Crystal & Space group & Functional & Result \\
\hline
MnTiN2 & P3m1 & r2SCAN & μ₀M (noncollinearity allowed) 0.00 T; net magnetisation per magnetic atom with non-collinear spins allowed 0.00 μB \\
BiCr2O5 & P21/c & r2SCAN & μ₀M (noncollinearity allowed) 0.00 T; net magnetisation per magnetic atom with non-collinear spins allowed 0.00 μB \\
nickel germanate (Ni2GeO4) & #227 & r²SCAN+U & μ₀M (noncollinearity allowed) 0.00 T; ΔE = E(FM) − E(lowest order, noncollinear included) 4 meV per magnetic atom \\
Ba3SrSc2Os2O12 & Pn-3m & r2SCAN & μ₀M (noncollinearity allowed) 0.00 T; net magnetisation per magnetic atom with non-collinear spins allowed 0.00 μB \\
Na4CrOsW2O12 & P-1 & r²SCAN+U & μ₀M (noncollinearity allowed) 0.00 T; net magnetisation per magnetic atom with non-collinear spins allowed 0.00 μB \\
MnFe3Sc4O12 & P31m & r²SCAN+U & μ₀M (noncollinearity allowed) 0.00 T; ΔE = E(FM) − E(lowest order, noncollinear included) 158 meV per magnetic atom \\
Li8Mn3GeO9 & #157 & r²SCAN+U & μ₀M (noncollinearity allowed) 0.00 T; net magnetisation per magnetic atom with non-collinear spins allowed 0.00 μB \\
MnScO3 & P63cm & r²SCAN+U & μ₀M (noncollinearity allowed) 0.00 T; net magnetisation per magnetic atom with non-collinear spins allowed 0.00 μB \\
Na2MnNb2O5 & R3m & r²SCAN+U & μ₀M (noncollinearity allowed) 0.00 T; net magnetisation per magnetic atom with non-collinear spins allowed 0.00 μB \\
iron(III) tantalate (FeTaO4) & #26 & r2SCAN & μ₀M (noncollinearity allowed) 0.00 T; net magnetisation per magnetic atom with non-collinear spins allowed 0.00 μB \\
Fe3CrO6 & Ia-3 & r²SCAN+U & μ₀M (noncollinearity allowed) 0.00 T; ΔE = E(FM) − E(lowest order, noncollinear included) 100 meV per magnetic atom \\
CuFeSc2O5 & #194 & r²SCAN+U & μ₀M (noncollinearity allowed) 0.00 T; net magnetisation per magnetic atom with non-collinear spins allowed 0.00 μB \\